DFT results

Formula, Symmetry, System, Method, Remark, ΔE_f [eV per atom]
Br2CdI2Pb, C2/m, -, LDA, doubtful: it includes the strain energy of another functional's geometry, -1.0
Ga7Ni5Sc, Imm2, -, r²SCAN+rVV10, -, -0.5
PtY6Zn5, Cmmm, -, GGA-PBEsol, -, -0.5
Al2Mo2TaW3, Pmm2, -, HSE, -, -0.2
Rh2Al3In3, Pmc21, -, PET-OMat-S (machine-learned potential), -, -0.4
Br2ClY, C2/m, "two-dimensional (2D) nanosheet, 1 monolayer", PET-OMat-S+D3(BJ) (machine-learned potential), -, -2.3
TiSnSb, Fddd, -, r²SCAN, -, -0.3
Hf3Mo2N8Ti3, P2/m, -, r²SCAN, -, -1.5
BaGeNi, P4/nmm, -, GGA-PBEsol, -, -0.5
Mg2NiSi, P6_3/mmc, -, HSE, doubtful: it includes the strain energy of another functional's geometry, -0.3
Ni3Pt2Sn4, P3m1, -, GGA-PBEsol, -, -0.4
AlCu4Sc5, P4/mmm, -, BEEF-vdW, doubtful: it includes the strain energy of another functional's geometry, -0.3
rubidium hexaiodopalladate(IV), I4/m, -, LAK, doubtful: it includes the strain energy of another functional's geometry, -1.1
Sc5Ru4In, P4/mmm, -, HSE, doubtful: it includes the strain energy of another functional's geometry, -0.7
Sr3Au2Sn2, C2/m, -, HSE, doubtful: it includes the strain energy of another functional's geometry, -0.7
LaNiGe3, I4mm, -, GGA-PBEsol, -, -0.7
GaIr3Sc2, P-3m1, -, OFR2, doubtful: it includes the strain energy of another functional's geometry, -0.9
PbZnSe2, P63mc, -, r²SCAN+rVV10, -, -0.6
Ru2PtCuAl2, Cmmm, -, r²SCAN, -, -0.5
In4PdSr, Cmcm, -, BLYP, doubtful: it includes the strain energy of another functional's geometry, -0.4
BRh6Ti2, Fm-3m, -, HSE, doubtful: it includes the strain energy of another functional's geometry, -0.9
Ga7InSb8, Fmm2, -, r²SCAN, -, -0.2
As3CsRb, Fmmm, -, r²SCAN+D4, -, -0.5
HfZr2Se3Te3, Cm, -, rev-vdW-DF2, -, -1.1
BaNiP3Pt, P2_1/c, -, PET-OMat-S (machine-learned potential), -, -0.8
FeInO8Ta2, Cm, -, WC, doubtful: it includes the strain energy of another functional's geometry, -2.2
CHf4N2, P1, -, r²SCAN, -, -1.4
Al2N8Si3Zn3, Pm, -, r²SCAN, -, -0.7
Nb2Se, C2/m, -, MS0, doubtful: it includes the strain energy of another functional's geometry, -0.5
Bi2CaRh, P4/nmm, -, rev-vdW-DF2, doubtful: it includes the strain energy of another functional's geometry, -0.3
MoRh3Al2, P4/mmm, -, HSE, doubtful: it includes the strain energy of another functional's geometry, -0.9
In2NOY6, Fm-3m, -, HSE, -, -1.3